Calculations on gaseous Hf(OH)2 (name: dihydroxohafnium) with ωB97X-D3(BJ) yield a Hf-O distance (center to ligand) of 1.913 Å and a O-Hf-O angle of 146 degrees.